Pd3Ag4 [Immm, no. 71], (100) surface, 5.6 Å slab by r²SCAN+D3(BJ)-ATM (remark: doubtful) => DOS within ~0.2 eV of E_F 0.475 states/eV per atom
FeSb2 [Pnnm, no. 58], (010) surface, 6.4 Å slab by r²SCAN+rVV10 => DOS within ~0.2 eV of E_F 0.560 states/eV per atom, DOS spin polarization near E_F 26.96 %, largest on-site spin moment 2.208 μ_B